Computed values

Crystal & Symmetry & Case & Method & Heat of solution of Y [eV] & Heat of solution of Y at saturation [eV] & Change of volume by one atom of Y [Å³] \\
\hline
Hf$_2$MoC$_3$ & No. 164 & Y as a dilute alloying solute & r²SCAN & -0.55 & 0.69 & 5.9 \\